GGA-PBEsol predicts that KPdTe in Pnma, No. 62 has a ΔEf of -0.6 eV/atom.
r2SCAN+U predicts that Na4Cu2MnTiO8 in P-1, No. 2 (remark: the magnetic order is undecided) has a net magnetic moment μ of 0.1 μB/atom.
r²SCAN predicts that CeHf3O8 in P-1, No. 2 has a κph,a (300 K, r2SCAN BTE) of 3.34 W/(m K), a component of the lattice thermal conductivity tensor along b at 300 K (DFT-r2SCAN, BTE) of 3.53 W/(m K), a phonon thermal conductivity along the c axis at 300 K from r2SCAN Boltzmann transport calculations of 2.95 W/(m K), a phonon mean free path at 50% cumulative lattice thermal conductivity at 300 K (BTE, r2SCAN) of 12.9 nm, an isotope-pure κph at T = 300 K, averaged over directions (BTE, r2SCAN) of 3.29 W/(m K) and a 4-phonon to total scattering rate ratio for heat-carrying modes (phonon BTE, r2SCAN, 300 K) of 7.9 %.
r2SCAN+U gives Cu2TaNb3O11 in P-1, No. 2 a net magnetic moment μ of 0.0 μB/atom.
HSE06+D3 gives In2GaSiS3 in P-3m1 a ΔEf of -0.5 eV/atom.
HSE predicts that Tl2AgInSb2Te2Se4 in P-3m1 has a computed bandgap energy of 0.6 eV.
r²SCAN gives ZnF2 in Pa-3 a computed bandgap energy of 4.3 eV. As measured, ZnF2 (P42/mnm) has a band gap of 7.0 eV.
r2SCAN+U+rVV10 gives MnTi3Cl8 in P-3m1, No. 164 a bulk modulus K of 22 GPa.
r2SCAN+rVV10 gives a (11-20)-oriented surface of KGaAl2SnP4 in P6_3mc, No. 186 a surface energy per unit area of 1.0 J/m2.
r²SCAN predicts that the (11-1) surface of Na4Tl4Al6Si6O24BrF in P2 has a surface energy per unit area of 1.0 J/m2.
r2SCAN+rVV10 gives NiPdP4 in P-1 a ΔEf of -0.4 eV/atom.
r²SCAN predicts that CsPt9CuSiAs2 in Amm2, No. 38 has a mean atomic volume of 18 A^3/atom.